{"formula": "dried a-SiO₂ slab with a free OH coverage of 1.4 nm⁻² and strained Si exposed at the surface", "case": "O atom (bonded to C, and to Si of the surface) of intact adsorbed acetylacetone (enol), θ = 0.69 nm⁻²", "xc": "PBEsol ΔSCF on r2SCAN+rVV10 geometries", "remark": "not checked against measurements; one small patch, and a learned potential made the glass; the surface is metastable, as it has a lower form; at best metastable, as a reacted form is lower", "ΔE_B(O 1s) vs. C-bound O in Hacac(g) [eV]": 1.49}
{"formula": "neutral H atom interacting with a neutral N atom in vacuum", "case": "lowest-energy electronic solution found, classical scattering integral over the repulsive part of the pair potential, energy as E_CM", "xc": "scalar-relativistic PBE0", "remark": "not checked against measurements", "momentum-transfer cross section at 100 eV [Å²]": 0.379, "momentum-transfer cross section at 300 eV [Å²]": 0.142, "momentum-transfer cross section at 1000 eV [Å²]": 0.0333}
{"formula": "gas-phase reaction Al(CH3CH(CH2)CH3)2(CH3) → Al(CH3CH(CH2)CH3)(CH3CHCH2)(CH3) + CH3", "xc": "RPBE//PBE0-D3(BJ)", "remark": "not checked against measurements", "enthalpy of reaction at 298 K [kJ/mol]": 265.5}
{"formula": "SiH₂Cl(ads) → SiH₂(ads) + Cl(ads) on the Mo(111) surface", "xc": "RPBE//rev-vdW-DF2", "remark": "not checked against measurements", "ΔE of reaction with adsorbates at infinite separation [eV]": -0.66}
{"formula": "bare α-MoO3(010)", "case": "ligand transfer O* + MoF6 → O-MoF5* + F*, which hands F to a top Mo atom (originally bonded to 6 O), 1.29 nm² cell", "xc": "ωB97M-V//r2SCAN+rVV10", "remark": "not checked against measurements; the slab may be too thin", "energy of adsorption before the reaction step (negative if bound) [eV]": -0.37, "ΔE_rxn (separated reactants → product) [eV]": 0.49}
{"formula": "neutral Be atom interacting with a neutral Se atom in vacuum", "case": "lowest-energy electronic solution found, classical scattering integral over the repulsive part of the pair potential, energy as E_CM", "xc": "scalar-relativistic CCSD(T)", "remark": "not checked against measurements", "momentum-transfer cross section at 100 eV [Å²]": 2.04, "momentum-transfer cross section at 300 eV [Å²]": 1.06, "momentum-transfer cross section at 1000 eV [Å²]": 0.457, "momentum-transfer cross section at 3000 eV [Å²]": 0.174}
{"formula": "step c-[C(CH₂)CCHCHCH](ad) → c-[C(CH)CCHCHCH](ad) + H(ad) on the Si-terminated (011) facet of PtSi (b < a < c)", "xc": "harmonic transition-state theory on r2SCAN+rVV10//rev-vdW-DF2", "remark": "the same calculation in rev-vdW-DF2 missed its lab check on barriers", "decadic logarithm of the forward rate coefficient in s⁻¹ at 200 °C": -0.1, "decadic logarithm of the forward rate coefficient in s⁻¹ at 300 °C": 2.2, "decadic logarithm of the forward rate coefficient in s⁻¹ at 400 °C": 3.9, "log10 of the backward rate constant in site⁻¹ s⁻¹ at 300 °C and unit coverages": -0.7}
{"formula": "O₂ adsorbed on the (010) surface of NiSi with mixed Ni/Si termination (lattice parameters b < a < c)", "xc": "RPBE//rev-vdW-DF2", "remark": "the same calculation in rev-vdW-DF2 missed its lab check on binding energies; some starts fell apart, so it may be short-lived", "Gibbs free energy change on adsorption (harmonic) at 200 °C and 10 Pa [eV]": -1.36, "Gibbs free energy change on adsorption (harmonic) at 300 °C and 10 Pa [eV]": -1.12, "Gibbs free energy change on adsorption (harmonic) at 400 °C and 10 Pa [eV]": -0.88}
{"formula": "Ir_4 on clean MgO(100)", "case": "most stable configuration found, no reaction with the surface", "xc": "HSE06+D3(BJ)//r2SCAN+rVV10", "remark": "the same calculation in r2SCAN+rVV10 missed its lab check", "average adatom–adatom binding energy per atom of the cluster, isolated-adatom reference (positive = attractive) [eV]": 1.89, "per-atom atomization energy of the supported cluster, to free atoms and the bare surface [eV]": 3.95, "binding energy relative to separate adsorbed clusters of 2 and 2 atoms (positive if bound) [eV]": 3.38}
{"formula": "cubic diamond (carbon)", "case": "interstitial Ru atom", "xc": "HSE06", "remark": "a lower state may be missing; this method missed its lab check", "most positive thermodynamically stable charge state [e]": 2, "lowest value of q among the stable charge states [e]": -1}
{"formula": "amorphous InGaZnO₄ with 6.9 OH/nm²", "case": "reaction O-Zr(NEtMe)3* + H2O → O-Zr(NEtMe)2(OH)* + HNEtMe (co-reactant's ligand exchange; following O-H* + Zr(NEtMe)4 → O-Zr(NEtMe)3* + HNEtMe; the grafted Zr is bonded to one O and one OH of the surface), 1.16 nm² supercell", "xc": "transition-state theory on r2SCAN+rVV10", "remark": "this method missed its lab check on barriers; a barrierless path may exist; a lower path may exist; one patch of a glass that a learned potential made", "log10 of the rate coefficient in s⁻¹ for crossing the barrier out of the adsorbed state at 100 °C": 9.6, "log10 of the rate coefficient in s⁻¹ for crossing the barrier out of the adsorbed state at 200 °C": 10.2, "log10 of the rate coefficient in s⁻¹ for crossing the barrier out of the adsorbed state at 300 °C": 10.6, "log10 of the rate coefficient in s⁻¹ for crossing the barrier out of the adsorbed state at 400 °C": 10.9}
{"formula": "hydroxylated m-HfO₂(1̄11) with terminal and bridging OH coverages of 2.3 and 2.3 nm⁻²", "case": "surface O atom (bonded to 2 Hf, and to Hf of the adsorbate; 0.7 Å below the adsorbate-free surface's top heavy atom) beside the adsorbed product of the step O-H* + O-Hf(NMe2)3* → (O)2Hf(NMe2)2* + HNMe2 (earlier: Hf(NMe2)4 binds at O-H and loses NMe2 as HNMe2), θ = 0.76 nm⁻²", "xc": "r2SCAN ΔSCF on r2SCAN+rVV10 geometries", "remark": "its lab check passed, but had no case like this; the product may have lower forms", "O 1s core-electron binding energy (CEBE) from the adsorbate-free substrate's vacuum level on a scale anchored to one measured line [eV]": 534.78, "oxygen 1s core-electron binding energy shift (ΔCEBE) from the same level in the substrate [eV]": -0.42, "initial-state component of the O 1s binding energy shift with respect to the substrate line [eV]": -0.54, "final-state term of ΔE_B(O 1s) relative to the substrate peak [eV]": 0.12}